Computed values

compound; space group; system; method; theoretical direct band gap [eV]; experiment
As2Se3; R-3m; sheet, 1 layer; HSE06; 1.509; bulk As2Se3 (phase not stated): smallest direct gap 2.2 eV (single crystal, optical absorption and photoconduction)